With r2SCAN+rVV10, we obtain for initially bare Ag(111), after adsorbing 4.6 Br per nm² (0.86 nm² cell) (remark: from a provisional projection) a mean ICOHP per Br–Ag bond for Br adsorbed in an fcc hollow and coordinated to 3 Ag of -0.93 eV and an average Br-Ag bond order (ICOBI) for added Br at an fcc hollow site bonded to 3 Ag of 0.16.
With rev-vdW-DF2, we obtain for the reaction Al(N(CH3)2)2(Me-amd)* → Al(N(CH3)2)(Me-amd)* + N(CH3)2* on Al-terminated NiAl(100) (Me-amd: N,N'-dimethylacetamidinate) (remark: this method puts whole depositions too far uphill) a surface reaction energy ΔE, each adsorbate in its own cell of -0.20 eV.
Calculations on the ligand transfer F* + SnCl2 → Cl* + SnFCl, which hands Cl to a top Zn atom (originally bonded to 4 F and 1 O) on fluorinated ZnO(10-10) in the wurtzite structure, 11.9×10¹⁴ F/cm² (1.34 nm^2 surface supercell) with RPBE//r2SCAN+rVV10 (remark: not checked against measurements; the surface is metastable, as it has a lower form) yield an adsorption energy before reaction (negative if bound) of 0.09 eV, a ΔE_rxn (separated reactants → separated products) of -0.14 eV, an energy of the adsorbed products relative to the separated reactants, before desorption of -0.35 eV and an energy of the desorbed gaseous product relative to its adsorbed state of 0.21 eV.
Calculations on the Ba-S pair (Ba_Hf–S_O) in monoclinic hafnia (charge -1, spin 1/2, on the O site with 3 Hf at a mean 2.08 Å, about C1 symmetry, nucleus: Hf with 7 O at 2.05 to 2.29 Å, 3.39 Å from the atom with the most spin) with PBEsol on HSE06 geometries (remark: this charge is never the stable one; the isotropic part lacks core polarization) yield a Hf-177 isotropic HFCC of -7.99 MHz and a dipolar ¹⁷⁷Hf hyperfine coupling constant T (A∥ = a_iso + 2T) of -0.28 MHz.
With RPBE, we obtain for tungsten carbide (P-6m2) (structure type WC, [2-1-10] tensile test at a constant 4 GPa confining pressure, otherwise relaxed, stress and strain zeroed after hydrostatic loading) (remark: not checked against measurements) a theoretical tensile strength, taken at the first true-stress peak of 63.6 GPa and an ε_eng at peak tensile stress of 22.5 %.
With rev-vdW-DF2, we obtain for cyclo[CH(CH3)CH2CH2CH2CH2]* on Ir(100) (remark: this method missed its lab check on binding energies) a ΔG of adsorption at 200 °C and a pressure of 10 Pa, harmonic adsorbate model of 0.35 eV, a ΔG of adsorption at 300 °C and a pressure of 10 Pa, harmonic adsorbate model of 0.61 eV and a ΔG of adsorption at 400 °C and a pressure of 10 Pa, harmonic adsorbate model of 0.86 eV.
With HSE06-D3//r2SCAN+rVV10, we obtain for NF3 on hydroxylated bixbyite In2O3(111) with 3.4 bridging OH per nm² (coverage 0.56 per nm², reacted: split into NO (with O from the surface, on O) and 3 × F (on In), 3 F-N bonds opened) (remark: not checked against measurements; other products may be lower) a reaction energy for chemisorption from the gas, with reaction at the surface (negative = exothermic) of -5.33 eV.
Calculations on an O atom (bonded to 3 Ga at 1.83 to 2.16 Å) in amorphous-phase Ga2O3 (quenched structure 5, no defects) with DFT-r2SCAN (remark: such values missed their lab check; a learned potential made the glass) yield a ¹⁷O quadrupolar coupling constant C_Q of 6.08 MHz and an EFG tensor asymmetry of 0.21.